DFT results

We ran N12 on substitutional Cd on the In site in 3R-AgInO2 (1 of 7 replaced) (remark: doubtful) and found that its substitutional energy is 2.48 eV. When substitutional Al on the Si site (next to 1 C) in CGe5Si6 (#21) (1 of 12 replaced) is calculated with DFT-HSE06 (remark: doubtful), the substitutional energy is 0.15 eV. When substitutional Ge on the Si site in CoRhSi2Sr (#119) (1 of 10 replaced) is calculated with DFT-HSE06, the substitutional energy is 0.29 eV. We ran DFT-r2SCAN on substitutional Cd on the Ag site (14-fold site) in Ag3Ca2Sc (#123) (1 of 12 replaced) and found that its substitutional energy is -0.03 eV. When Pd substituting for Au in Zr4AuSnC2 (P-6m2) (1 in 4) is calculated with PET-OMat-S (machine-learned potential), the substitutional energy is 0.11 eV. When substitutional Al on the Ga site (site 2 of 4) in As6Ga7N (#119) (1 of 14 replaced) is calculated with PET-OMAD-S (machine-learned potential), the substitutional energy is -0.20 eV. We ran DFT-r2SCAN on substitutional Cd on the In site in In3Ru2Sc3 (#189) (1 of 9 replaced) and found that its substitutional energy is 0.38 eV. We ran DFT-HSE06 on substitutional Se on the N site (site 1 of 2) in N3OTi8 (#12) (1 of 9 replaced) and found that its substitutional energy is 4.04 eV. When substitutional Ni on the Li site (site 2 of 2) in AlGa2Li3O6 (#12) (1 of 12 replaced) is calculated with DFT-r2SCAN, the substitutional energy is 4.63 eV. When substitutional O on the N site in BIrNSr (#129) (1 of 8 replaced) is calculated with DFT-PBEsol, the substitutional energy is -3.87 eV. When substitutional Zn on the In site (site 1 of 6) in AlAsIn6P6 (#160) (1 of 18 replaced) is calculated with PET-MAD-S 1.6+D3(BJ) (machine-learned potential), the substitutional energy is 0.37 eV. When substitutional Ba on the Ca site in CaO4Ti2 (#63) (1 of 6 replaced) is calculated with DFT-PBEsol, the substitutional energy is 1.86 eV. When substitutional Al on the Zn site (site 1 of 4) in Cd4S7TeZn4 (#6) (1 of 8 replaced) is calculated with r²SCAN+D3(BJ)+SOC (remark: doubtful: it includes the strain energy of another functional's geometry), the substitutional energy is 0.70 eV. When substitutional Sb on the Te site (next to 3 Ti) in PtTe4Ti (#164) (1 of 16 replaced) is calculated with r²SCAN+D3(BJ), the substitutional energy is 0.92 eV. When substitutional As on the Te site (next to 3 Cd and 1 Mg) in Cd3Mg3S4Te2 (#156) (1 of 8 replaced) is calculated with r²SCAN+D3(BJ), the substitutional energy is 1.09 eV. We ran PET-OMAD-S (machine-learned potential) on Bi substituting for Sb (site 5 of 7) in In4Al3Sb7 (Cm) (1 in 21) and found that its substitutional energy is 0.33 eV.